{"formula": "cyclo[CCCHCHCH]* → CCHCHCHC* on Pt(111)", "xc": "optB88-vdW//rev-vdW-DF2", "remark": "the same calculation in rev-vdW-DF2 missed its lab check", "transition-state energy relative to the adsorbed reactant [eV]": 0.48}
{"formula": "WCl5 adsorbed on bare α-quartz SiO2(0001), closed by siloxane bridges", "case": "coverage 0.70 per nm², intact", "xc": "rev-vdW-DF2//r2SCAN+rVV10", "remark": "not checked against measurements", "Ead (negative values indicate attraction to the surface) [eV]": -0.36}
{"formula": "aqueous oxidation of the Si-H bond of SiH2(NH2)-H (a cluster model of hydrogen-rich nitride or polysilazane) by HO2⁻", "case": "1 M etchant, +3 explicit H2O, multi-step oxidation", "xc": "PBE0-D3(BJ)/SMD//B3LYP-D4", "remark": "this method missed its lab check; the change with temperature is unreliable; probably overstates the barrier, as another protonated group would leave first", "decadic logarithm of the Eyring–Polanyi rate per bond in s⁻¹ at 80 °C with etchant at 1 mol dm⁻³": 3.3}
{"formula": "initially bare wurtzite ZnO(10-10), after adsorbing 11.9 H per nm²", "case": "1.34 nm² cell", "xc": "r2SCAN+rVV10", "remark": "a rebuilt layer, which a real surface needn't reach", "mean net atomic charge (Bader) after modification, surface Zn with 1 added H neighbors [e]": 1.18}
{"formula": "cubic indium phosphide", "sg": "F-43m, No. 216", "case": "pair made of Se incorporated on the P sublattice and a P monovacancy (Se_P–V_P), charge +1, spin 1/2, about C1 symmetry, nucleus: In with 3 P at 2.55 to 2.60 Å and 1 In at 3.14 Å, with the most spin", "xc": "HSE06", "remark": "this charge is never the stable one; the isotropic part lacks core polarization", "A_iso(¹¹⁵In) [MHz]": 1494, "axial component of the ¹¹⁵In hyperfine tensor, (A∥ − a_iso)/2 [MHz]": 73.0}
{"formula": "amorphous In2O3", "case": "O atom (bonded to 4 In; 2.75 Å from the defect) at an O vacancy with one H 2.5 Å away (charge -1; as H on metal; the missing O was bonded to 3 In; the metals nearest to the vacant site are In at 1.7 Å, In at 2.0 Å, In at 2.5 Å, In at 3.3 Å and In at 4.0 Å)", "xc": "LAK on r2SCAN geometries", "remark": "such values missed their lab check; a learned potential made the glass; it may ionize in a larger cell; metals trap two of the electrons, and in HSE06 such forms are almost never as stable as charge +1; the sign means little, as η is near 1", "¹⁷O quadrupolar coupling constant C_Q [MHz]": -3.65}
{"formula": "ZnS in the flat-layer P6_3/mmc-type hexagonal structure (planarity imposed), 4.17% of cation sites occupied by Cd", "case": "0 GPa, Zn46Cd2S48 quasirandom supercell, single configuration", "xc": "HSE06 on r2SCAN+rVV10 geometries", "remark": "not checked against measurements", "total energy difference with respect to the wurtzite phase [meV per formula unit]": 329.6}
{"formula": "Cl-passivated 2×1 Si(100) surface with each dimer atom capped by a single Cl", "case": "recoil ejection of SiCl from the surface, off-normal kick of 25° (from the outward normal, random open azimuth) applied to SiCl as a unit, 9.442 eV, 3 surface Si-Si bonds, Si depth 1.94 Å below the highest atom, 1.18 nm² cell, T = 0 K, single run", "xc": "r2SCAN molecular dynamics", "spin magnetic moment within the atom-centered spheres of the SiCl at 11.48 fs into the trajectory [μ_B]": 0.00, "spin magnetic moment within the atom-centered spheres of the SiCl at 24.11 fs into the trajectory [μ_B]": 0.00, "spin magnetic moment within the atom-centered spheres of the SiCl at 39.02 fs into the trajectory [μ_B]": 0.00, "spin magnetic moment within the atom-centered spheres of the SiCl at 58.67 fs into the trajectory [μ_B]": 0.00, "spin magnetic moment within the atom-centered spheres of the SiCl at 83.4 fs into the trajectory [μ_B]": 0.08, "spin magnetic moment within the atom-centered spheres of the SiCl at 111.89 fs into the trajectory [μ_B]": 0.19}
{"formula": "gas-phase abstraction Ru(Me-amd)2(CO)2 + CH3 → Ru(CH3NC(CH2)NCH3)(Me-amd)(CO)2 + CH4", "case": "Me-amd: N,N'-dimethylacetamidinate", "xc": "ωB97M-V//ωB97X-D3(BJ)", "remark": "this method missed its lab check on activation energies", "enthalpy of activation at 298 K (doublet pathway, from separated reactants) [kJ/mol]": 42.5}
{"formula": "extra H atom placed interstitially in amorphous In-Ga-Sn-Zn oxide with In:Ga:Sn:Zn = 2:1:1:2", "xc": "r²SCAN", "remark": "a learned potential made the glass; the activation energy is too high, to judge by measurements on In-Ga-Zn oxides", "standard deviation over samples of the long-range migration barrier from the deepest site, charge +1 [eV]": 0.17}
{"formula": "HfZrO4", "sg": "Pc", "case": "C on O's site next to F on O's site, polar orthorhombic phase, Hf and Zr in alternate (001) planes, charge -2, spin 1/2, on the O site with 1 Hf and 2 Zr at a mean 2.11 Å and the O site with 2 Hf and 2 Zr at a mean 2.19 Å, about C1 symmetry, nucleus: O with 2 Zr at 2.01 to 2.20 Å and 1 Hf at 2.08 Å, 2.2 Å from the atom with the most spin", "xc": "DD-PBE0 on HSE06 geometries", "a_iso(¹⁷O) [MHz]": -5.75, "anisotropic ¹⁷O hyperfine coupling constant b (A∥ = a + 2b) [MHz]": -3.87, "¹⁷O CQ [MHz]": 1.90, "net unpaired spin inside the atomic Voronoi polyhedron [electrons]": 0.057}
{"formula": "Ir interstitial in a-La2Hf2O7", "case": "charge state q = 0, arithmetic mean over cells", "xc": "r2SCAN+rVV10 on r2SCAN geometries", "remark": "not checked against measurements; a learned potential made the glass", "migration barrier over 10 Å from the lowest-energy site [eV]": 2.15}
{"formula": "GaP (110) surface, no adsorbates", "case": "etch step *GaF2 + HF(g) → *GaF2-F + H (on 1 P), where F is shared with Ga (HF splitting its H-F bond; once the site has reacted with 2 HF), in-plane supercell area: 1.25 nm2", "xc": "transition-state theory on HSE06-D3(BJ)//r2SCAN+rVV10", "remark": "not checked against measurements; a barrierless path may exist", "log10 k (k in s⁻¹) at 25 °C, starting from an intermediate": 2.2, "log10 k (k in s⁻¹) at 250 °C, starting from an intermediate": 6.6, "log10 k (k in s⁻¹) at 600 °C, starting from an intermediate": 8.9}
{"formula": "reaction Hacac* → acac* + H* on Al-terminated Ni2Al3(10-11)", "case": "Hacac: acetylacetone (enol), acac: acetylacetonate", "xc": "harmonic transition-state theory on optB88-vdW//rev-vdW-DF2", "remark": "the same calculation in rev-vdW-DF2 missed its lab check on barriers", "log10 kf(200 °C) in s⁻¹": 2.9, "log10 kf(300 °C) in s⁻¹": 4.7, "log10 kf(400 °C) in s⁻¹": 6.0, "log10 of the site-normalized backward rate constant in s⁻¹ at unit coverages, 300 °C": -4.7, "log10 of the reactive sticking coefficient at 300 °C": 0.0}
{"formula": "A-type lanthana", "case": "Ge incorporated on the La sublattice (Ge_La), total spin moment of 0 μB in the +1 charge state and 1 μB in the 0 charge state", "xc": "DD-r2SCAN", "remark": "one charge is never the lowest (negative U); the host also self-traps holes; such barriers missed their lab check, and real ones can be far lower", "classical hole capture barrier at charge 0 from the configuration coordinate diagram [eV]": 1.07}
{"formula": "α-SnO", "sg": "P4/nmm", "case": "interstitial H next to interstitial H, charge 0, C4v symmetry, local vibrational mode: the 2nd highest of 3, mainly a rattling of the whole H2 molecule", "xc": "r²SCAN", "remark": "rough, as the stretch pulls hard on its neighbours", "isotope shift of the harmonic frequency on replacing both H atoms of the defect with D [cm-1]": -242.2, "ν(H)/ν(D) (harmonic, H → D at both defect H atoms)": 1.396}
{"formula": "trisilylamine adsorbed on Ge(100)-(2×1), with one Cl on each dimer atom", "case": "coverage 0.78 per nm², reacted: split into Si3NH8Cl (with Cl from the surface, unbound) and H (on Ge), 1 Si-H bond opened", "xc": "RPBE-D3//r2SCAN+rVV10", "remark": "not checked against measurements; other products may be lower", "reactive chemisorption energy, gas-phase reference (negative = exothermic) [eV]": -0.77}
{"formula": "splitting of surface-bound MoCl4 into adsorbed MoCl3 and one chlorine adatom on the silicon-terminated (112) face of tetragonal MoSi2 precovered with 5.6 iodine atoms per square nanometer", "case": "periodic surface cell of 1.24 square nanometres", "xc": "harmonic transition-state theory on r2SCAN+rVV10//rev-vdW-DF2", "remark": "the same calculation in rev-vdW-DF2 missed its lab check on clean surfaces' barriers; the barrier may be too high, as the path starts above the reactants' lowest state; the saddle has no imaginary mode on a rigid slab; the surface itself rearranges; the layer rearranges into a higher form than its reference, and a lower one may exist; the search may have missed a lower arrangement of the layer; may be too fast, as any rise to the separated fragments isn't counted", "log10 of the reactive sticking probability at 300 °C, assuming no blocking by the layer": -8.9}
{"formula": "reaction Ru(C6H6)(chd)* → Ru(C6H6)* + chd* on Ru(10-15) precovered with 5.9 CO per nm²", "case": "1.69 nm² cell, chd: 1,3-cyclohexadiene", "xc": "rev-vdW-DF2", "remark": "this method missed its lab check on clean surfaces' barriers; the barrier may be too high, as the path starts above the reactants' lowest state; DFT didn't follow the whole path; it binds differently on the clean surface", "ETS(covered) − ETS(clean), both relative to the gas phase [eV]": 1.42}
{"formula": "gaseous ZrI2", "case": "name: zirconium diiodide", "xc": "G0W0@ωB97X-D3(BJ)//ωB97X-D3(BJ)", "remark": "not checked against measurements", "ionisation energy of occupied level 1, counted from the highest, degenerate levels grouped [eV]": 7.6, "ionisation energy of occupied level 2, counted from the highest, degenerate levels grouped [eV]": 7.9, "ionisation energy of occupied level 3, counted from the highest, degenerate levels grouped [eV]": 10.0, "ionisation energy of occupied level 4, counted from the highest, degenerate levels grouped [eV]": 10.2, "ionisation energy of occupied level 5, counted from the highest, degenerate levels grouped [eV]": 10.4, "ionisation energy of occupied level 6, counted from the highest, degenerate levels grouped [eV]": 11.6}
{"formula": "reaction ZrF4(g) + 8 SiH3Cl(g) → ZrSi2(s) + 4 SiCl2(g) + 2 SiF2(g) + 12 H2(g)", "xc": "optB88-vdW//rev-vdW-DF2", "remark": "this method missed its lab check, putting depositions too far uphill", "reaction energy (electronic) [eV]": 7.47, "reaction free energy ΔG(T = 200 °C, pi = 1 bar for each gas) [eV]": 1.69, "reaction free energy ΔG(T = 300 °C, pi = 1 bar for each gas) [eV]": 0.62, "reaction free energy ΔG(T = 400 °C, pi = 1 bar for each gas) [eV]": -0.47}
{"formula": "the gas-phase silylation SiBr4 + SiHCl3 → SiBr3SiCl3 + HBr", "xc": "PW6B95-D3(BJ)//ωB97X-D3(BJ)", "remark": "not checked against measurements", "298 K reaction enthalpy [kJ/mol]": 72.8}
{"formula": "wurtzite AlN", "sg": "P63mc", "case": "Co on Al's site, charge +1, 5 unpaired electrons", "xc": "PBEsol (partly with r2SCAN force constants) + T-matrix", "remark": "not checked against measurements; the defect's scattering is probably a little low; a charged defect's resonance can depend on the cell's size; leaves out scattering by the defect's spin or reorientation", "lowest frequency of resonant phonon scattering, identified from phase shifts, sharp or broad [THz]": 6.1}
{"formula": "anion-doped polar o-ZrO2 with 3.12% of the anion sites occupied by N and 1.56% of the O sites vacant as charge compensation", "case": "(001) film, biaxial strain of -2%, Zr32O61N2 cell, uniform switching where the spacer layers take over the polar role and vice versa", "xc": "PBEsol", "remark": "not checked against measurements", "ferroelectric switching barrier [meV per formula unit]": 54.4, "relative energy of the reversed state (initial state = 0, dopants not redistributed) [meV per formula unit]": 40.5, "half of the polarisation reversal 2P_s along the c-axis [μC cm⁻²]": 57.2}
{"formula": "the reaction RhCl(CO)2* → RhCl(CO)* + CO* on Si-terminated MnP-type RhSi(011) (axes b < a < c) precovered with 7.6 Cl per nm²", "case": "1.58 nm² cell", "xc": "RPBE//rev-vdW-DF2", "remark": "the layer rearranges into a higher form than its reference, and a lower one may exist", "ETS(covered) − ETS(clean), both relative to the gas phase [eV]": 2.90}
{"formula": "hydrogen-passivated Si0.5Ge0.5(100)-2×1 surface with a single H bonded to every dimer atom", "case": "etch step (*Ge)(*Si)(*SiH)GeF + HF(g) → (*Si)(*SiH)GeF2 + *GeH (HF breaking the Ge-Ge back bond), reacting Ge with initial Ge–F 1.77 Å, Ge–Si 2.40 and 2.47 Å and Ge–Ge 2.44 Å, 2.44 Å bond cleaved, 1.22 nm² supercell", "xc": "r2SCAN+rVV10", "remark": "one random arrangement of the alloy", "interatomic distance between the newly bonded Ge and F atoms in the product [angstrom]": 1.75, "interatomic distance between the newly bonded Ge and H atoms in the product [angstrom]": 1.54}
{"formula": "In-Ga-Zn oxide (amorphous, 5:1:6 metal atomic ratio)", "case": "O atom (bonded to 2 In and 2 Zn; 3.21 Å from the defect) at interstitial H (charge -1; as H on metal; nearest metals Zn at 1.7 Å, Zn at 1.9 Å, In at 2.3 Å, Zn at 2.5 Å and Zn at 3.1 Å)", "xc": "LAK on r2SCAN geometries", "remark": "such values missed their lab check; a learned potential made the glass; usually not the lowest form at this charge; includes a lasting rearrangement of the glass", "¹⁷O quadrupolar coupling constant C_Q [MHz]": 1.32}
{"formula": "magnesium oxide (MgO)", "sg": "Fm-3m, No. 225", "case": "Os incorporated on the Mg sublattice (Os_Mg), charge -1, spin 1/2, about D4h symmetry, nucleus: Mg with 6 O at 2.08 to 2.13 Å, 2.94 Å from the atom with the most spin, mean of 4 alike", "xc": "DD-PBE0 on HSE06 geometries", "remark": "the isotropic part lacks core polarization", "isotropic HFCC of magnesium-25 [MHz]": -0.20, "b(²⁵Mg) = (A∥ − a)/2 [MHz]": -0.14}
{"formula": "SiH2Cl2* → SiHCl2* + H* on Cl-precovered Co/Si-terminated CoSi(100) (8.5 Cl/nm²)", "case": "periodic surface cell of 1.17 square nanometres", "xc": "harmonic transition-state theory on RPBE//rev-vdW-DF2", "remark": "the surface itself rearranges; getting through the layer probably has a higher barrier", "log10 of the reactive sticking probability at 300 °C, assuming no blocking by the layer": -22.9}
{"formula": "amorphous InGaZnO4 with 6.9 OH per nm²", "case": "band of the Ga-O stretch of OH bonded to Ga (mixed with the bend of OH bonded to two Zn; the lower in wavenumber of 2 such; 2 modes per cell) at the reacting site before the step O-H* + WF6 → O-WF5* + HF, 1.2 nm² cell", "xc": "rev-vdW-DF2", "remark": "such values missed their lab check in r2SCAN+rVV10; one small patch, and a learned potential made the glass", "harmonic vibrational frequency (intensity-weighted average) [cm-1]": 630}
{"formula": "CuInP2Se6 monolayer, CuInP2S6 structure type", "case": "εxx = εyy = -2%, non-polar configuration with a and b of the polar phase", "xc": "LDA", "remark": "not checked against measurements", "energy difference from the polar phase [meV per 10-atom cell]": -7.93}
{"formula": "rock-salt MgO with 4 Be for Mg in 16 formula units", "case": "one quasi-random cell, (001) film clamped to the lattice of NbN, space group P1, pseudocubic axes a ≤ b", "xc": "r2SCAN+rVV10", "remark": "not checked against measurements; the rock-salt cell is far from its ideal form; the film keeps a shear from its dopants' order; includes local shifts around the defects", "polarization estimated from nominal ionic charges [μC cm⁻²]": 5.9}